o-HfO₂ [Pca2₁, orthorhombic], Mg incorporated on the Hf sublattice next to Mg incorporated on the Hf sublattice, charge -1, spin 1/2, about C1 symmetry, nucleus: Hf with 7 O at 2.04 to 2.30 Å, 2.3 Å from the atom with the most spin / r2SCAN on HSE06 geometries (remark: this charge is never the stable one; the electron may be partly the host's own) / Voronoi spin population of the atom: -0.006 electrons
4H-SiC [P6₃mc, hexagonal], Ga incorporated on the Si sublattice next to B incorporated on the Si sublattice, 4H polytype, charge -1, spin 1/2, on the hexagonal site of Si and the hexagonal site of Si, about C1 symmetry, nucleus: C with 4 Si at 1.88 to 1.89 Å, 2.96 Å from the atom with the most spin / r2SCAN on HSE06 geometries / Voronoi spin population of the atom: 0.059 electrons